Calculated properties

compound & symmetry & theory & result \\
\hline
Ba$_{2}$Pt$_{3}$AuSi$_{4}$ & P$\bar{4}$m2 & r2SCAN & resistivity × MFP, worst axis 47.6 ×10⁻¹⁶ Ω m² \\
TiTa$_{2}$Ir$_{3}$ & Cmmm & r2SCAN & resistivity × MFP, worst axis 15.5 ×10⁻¹⁶ Ω m² \\
La$_{2}$YZnTe$_{5}$ & Cmc2$_{1}$ & r2SCAN+rVV10 & resistivity × MFP, worst axis 266 ×10⁻¹⁶ Ω m² \\
Mn3CrSe6 & R-3 & r2SCAN & resistivity × MFP, worst axis 51.1 ×10⁻¹⁶ Ω m²; transport spin polarization P$_{t}$ 100 % \\
Zr4NiN2 & Cmcm & r2SCAN & resistivity × MFP, worst axis 28.0 ×10⁻¹⁶ Ω m² \\
Mo$_{2}$GeC & P6$_{3}$/mmc & r2SCAN & resistivity × MFP, worst axis 11.4 ×10⁻¹⁶ Ω m² \\
SrYBi & I4/mmm & r2SCAN+rVV10 & resistivity × MFP, worst axis 153 ×10⁻¹⁶ Ω m²; transport spin polarization P$_{t}$ 48 % \\
Cu$_{2}$Sn$_{3}$ & R$\bar{3}$c & r2SCAN & resistivity × MFP, worst axis 13.5 ×10⁻¹⁶ Ω m² \\
Ti2RhCu & P4/mmm & r2SCAN & resistivity × MFP, worst axis 18.2 ×10⁻¹⁶ Ω m² \\
Y$_{3}$Ag$_{4}$Ge$_{4}$ & Immm & r2SCAN & resistivity × MFP, worst axis 58.9 ×10⁻¹⁶ Ω m² \\
VMo2B2 & Cmmm & r2SCAN & resistivity × MFP, worst axis 14.3 ×10⁻¹⁶ Ω m² \\
PdCu$_{14}$Al & Amm2 & r2SCAN & resistivity × MFP, worst axis 13.9 ×10⁻¹⁶ Ω m² \\
V$_{4}$NiRu$_{5}$ & P4/mmm & r2SCAN & resistivity × MFP, worst axis 26.8 ×10⁻¹⁶ Ω m²; transport spin polarization P$_{t}$ 6 % \\
PdCuAl3 & Cmc21 & r2SCAN & resistivity × MFP, worst axis 41.3 ×10⁻¹⁶ Ω m² \\
Mg$_{4}$Ag$_{15}$In & P4/mmm & r2SCAN & resistivity × MFP, worst axis 11.7 ×10⁻¹⁶ Ω m² \\
Ba$_{4}$MgAg$_{3}$ & Pmm2 & r2SCAN & resistivity × MFP, worst axis 59.7 ×10⁻¹⁶ Ω m² \\
TiPd$_{3}$Au$_{4}$ & Immm & r2SCAN & resistivity × MFP, worst axis 32.4 ×10⁻¹⁶ Ω m² \\
LaSc2Se4 & Cmcm & r2SCAN & resistivity × MFP, worst axis 80.8 ×10⁻¹⁶ Ω m² \\
Zr$_{2}$Nb$_{2}$Pt & I4/mmm & r2SCAN & resistivity × MFP, worst axis 13.2 ×10⁻¹⁶ Ω m² \\
Mg$_{2}$NiRhSb$_{2}$ & Ibam & r2SCAN & resistivity × MFP, worst axis 22.6 ×10⁻¹⁶ Ω m² \\
LaSc$_{2}$Zn & P4/mmm & r2SCAN & resistivity × MFP, worst axis 233 ×10⁻¹⁶ Ω m² \\
Ti$_{2}$Fe$_{4}$Ga$_{3}$ & P$\bar{3}$m1 & r2SCAN & resistivity × MFP, worst axis 25.7 ×10⁻¹⁶ Ω m² \\
Hf$_{3}$Fe$_{4}$Ge$_{2}$Si$_{2}$ & Immm & r2SCAN & resistivity × MFP, worst axis 38.2 ×10⁻¹⁶ Ω m² \\
ErNiP & P6$_{3}$/mmc & r2SCAN & resistivity × MFP, worst axis 17.5 ×10⁻¹⁶ Ω m² \\